(La, H) co-doped anatase TiO2 (1 La_Ti + 1 H_i in 8 f.u.), lowest arrangement found, stress-free, space group P1
functional: r2SCAN+rVV10
remark: not checked against measurements
average bond length at the Ti sites: 1.940 angstrom
min. Ti bond length: 1.826 angstrom
effective coordination number (ECN) of titanium: 5.7
maximum displacement d_max of Ti from its ideal site: 0.34 angstrom
average bond length at the La sites: 2.354 angstrom
min. La bond length: 2.250 angstrom

rutile TiO2 with 2 Ga for Ti and 2 Cl for O in 8 formula units, lowest arrangement found, stress-free, space group Cm
functional: r2SCAN+rVV10
remark: not checked against measurements
average bond length at the Ti sites: 1.918 angstrom
min. Ti bond length: 1.756 angstrom
effective coordination number (ECN) of titanium: 4.8
maximum displacement d_max of Ti from its ideal site: 0.54 angstrom
average bond length at the Ga sites: 1.971 angstrom
min. Ga bond length: 1.879 angstrom

rutile TiO2 with 2 Ti replaced by In and 2 O by Cl in a supercell of 8 formula units, lowest arrangement found, stress-free, space group Imma
functional: r2SCAN+rVV10
remark: not checked against measurements
average bond length at the Ti sites: 1.928 angstrom
min. Ti bond length: 1.815 angstrom
effective coordination number (ECN) of titanium: 4.9
maximum displacement d_max of Ti from its ideal site: 0.49 angstrom
average bond length at the In sites: 2.168 angstrom
min. In bond length: 2.124 angstrom

α-PbO2-type TiO2 with 4 Zr for Ti in 8 formula units, one quasi-random cell, stress-free, space group P1
functional: r2SCAN+rVV10
remark: not checked against measurements; the α-PbO2-type cell is partly reconstructed; the α-PbO2-type cell's phonons weren't tested
average bond length at the Ti sites: 1.946 angstrom
effective coordination number (ECN) of titanium: 5.5
average bond length at the Zr sites: 2.115 angstrom
effective coordination number (ECN) of zirconium: 6.1

rutile TiO2, (110) film at -0.5% biaxial strain, space group Imma
functional: r2SCAN+rVV10
remark: not checked against measurements; its symmetry isn't settled
average bond length at the Ti sites: 1.948 angstrom
min. Ti bond length: 1.932 angstrom
effective coordination number (ECN) of titanium: 6
maximum displacement d_max of Ti from its ideal site: 0.03 angstrom
maximum displacement d_max of O from its ideal site: 0.01 angstrom

α-PbO2-type TiO2 with 1 Bi for Ti and 1 Ta for Ti in 8 formula units, lowest arrangement found, stress-free, space group P1
functional: r2SCAN+rVV10
remark: not checked against measurements; the α-PbO2-type cell is partly reconstructed; the α-PbO2-type cell's phonons weren't tested
average bond length at the Ti sites: 1.938 angstrom
effective coordination number (ECN) of titanium: 5.4
average bond length at the Ta sites: 2.039 angstrom
effective coordination number (ECN) of tantalum: 6.1
average bond length at the Bi sites: 2.313 angstrom
effective coordination number (ECN) of bismuth: 6.3

anatase TiO2 co-doped with 2 Sb on Ti and 2 N on O sites per 8 formula units, lowest arrangement found, stress-free, space group Pmm2
functional: r2SCAN+rVV10
remark: not checked against measurements
average bond length at the Ti sites: 1.957 angstrom
effective coordination number (ECN) of titanium: 5.9
average bond length at the Sb sites: 2.008 angstrom
effective coordination number (ECN) of antimony: 5.9

TiO2 in the α-PbO2 structure with 1 Ti replaced by Ce in a cell of 8 formula units, stress-free, space group C2
functional: r2SCAN+rVV10
remark: not checked against measurements; the α-PbO2-type cell is partly reconstructed; the α-PbO2-type cell's phonons weren't tested
average bond length at the Ti sites: 1.940 angstrom
effective coordination number (ECN) of titanium: 5.4
average bond length at the Ce sites: 2.214 angstrom
effective coordination number (ECN) of cerium: 5.8